First-principles data

rhombohedral Bi₂GeTe₄ [R3̄m, no. 166], Ag-for-Ge substitution, 1 in every 4 substituted
functional: r²SCAN+rVV10
substitution energy E_sub: 0.21 eV

tetragonal HfPt₆Sc [P4/mmm, no. 123], neutral Pt vacancy (next to 2 Hf, 8 Pt and 2 Sc), supercell size: 32 atoms
functional: DFT-r2SCAN
mean outward relaxation of the nearest neighbours around the defect: -0.042 Å
maximum host-atom displacement: 0.095 Å

tetragonal Ba₂Ga₃In₅ [P4̄m2, no. 115]
functional: DFT-r2SCAN
theoretical bandgap energy: 0.00 eV

trigonal S₈Ta₂VW [P3m1, no. 156], neutral Ta vacancy (site 2 of 2), supercell size: 36 atoms
functional: N12
remark: doubtful
total spin magnetic moment of the cell: 2.599 μB

tetragonal Ni₂Ti₃ [P4/mmm, no. 123], (110) face, thickness t = 8.4 Å
functional: mBEEF
theoretical bandgap energy: 0.00 eV

tetragonal Al₃Mn₂Ni [P4/mmm, no. 123], (110) face, thickness t = 5.9 Å
functional: DFT-HSE06
theoretical bandgap energy: 0.00 eV

tetragonal TaTi₈ [I4/mmm, no. 139]
functional: r²SCAN+D3(BJ)
electronic DOS in a window of about ±0.2 eV centered on the Fermi energy: 1.458 states/eV per atom

orthorhombic Au₃Pd₇Zn₂ [Fmmm, no. 69], Hg-for-Zn substitution, 1 in every 6 substituted
functional: DFT (LDA)
electronic DOS in a window of about ±0.4 eV centered on the Fermi energy: 0.741 states/eV per atom

monoclinic CaK₂O₄Sn [P2/m, no. 10], neutral K vacancy (site 2 of 2), 32-atom simulation cell, with respect to the elemental phases
functional: PET-OMat-S+D3(BJ) (machine-learned potential)
E_f: 3.39 eV

Ga2BAs3 [I-4m2], neutral As-on-B antisite, 54-atom cell
functional: TASK
theoretical occupied-unoccupied gap: 0.000 eV

monoclinic GeP₂Zr₄ [P2₁/m, no. 11], neutral Zr vacancy (next to 2 Ge and 2 P), 28-atom simulation cell, with respect to the elemental phases
functional: r²SCAN+rVV10
E_f: 3.36 eV

UAsS [P4/nmm], (100) surface, 7.6 Å film
functional: DFT (LDA)
net magnetization: 0.63 μB per atom

O3-CoO₂
functional: r²SCAN+D3(BJ)
electronic DOS in a window of about ±0.2 eV centered on the Fermi energy: 0.650 states/eV per atom
average Fermi velocity: 1.771 10⁵ m/s
spin polarization P close to the Fermi level: -98.37 %
highest spin moment of any atom: 0.697 μB

rhombohedral CF₃Sc₃ [R3̄, no. 148], 2D form, 2-layer stack
functional: optB88-vdW
theoretical bandgap energy: 0.00 eV

trigonal Cd₈S₃Se₅ [P3m1, no. 156], As-for-Se substitution (site 2 of 5), 1 in every 15 substituted
functional: r²SCAN+rVV10
substitution energy E_sub: 2.27 eV

BeS₂Zn, thin film exposing the (112̄0) face, ~7 Å thick ({110} of the parent cubic lattice), outermost S replaced by O
functional: DFT-PBEsol
IP: 5.98 eV

Ca2OsInO6 [P21/c], Al substituting for In, 1 in 4
functional: DFT-HSE06
remark: not the ground state
theoretical widest DOS gap near the Fermi level EF: 2.007 eV
theoretical occupied-unoccupied gap: 2.007 eV
highest spin moment of any atom: 1.667 μB

tetragonal BaCa [P4/nmm, no. 129], (100) face, thickness t = 7.0 Å
functional: DFT-r2SCAN
vacuum work function: 2.50 eV

tetragonal AlGa₄Ir [I4/mcm, no. 140]
functional: DFT-HSE06
cell volume per atom: 16.7 A^3/atom

LaRhGe [P63/mmc], (11-20) surface, 4.2 Å film
functional: r²SCAN+SOC
theoretical bandgap energy: 0.00 eV

orthorhombic Ge₃Pd₂ [Pnma, no. 62]
functional: DFT-PBEsol
bulk modulus B0: 119 GPa

orthorhombic C₅Si₄Ti [Imm2, no. 44], neutral Ti vacancy, supercell size: 50 atoms
functional: DD-PBE0
theoretical widest DOS gap near the Fermi level EF: 1.392 eV
theoretical occupied-unoccupied gap: 1.392 eV
total spin magnetic moment of the cell: 2 μB
highest spin moment of any atom: 0.461 μB

tetragonal Mo₈Nb [I4/mmm, no. 139]
functional: DFT-r2SCAN
length of lattice vector a: 9.501 Å
c lattice constant: 3.164 Å

Fe5CoPt4 [Pmmm]
functional: DFT-PBEsol
cell volume per atom: 12.9 A^3/atom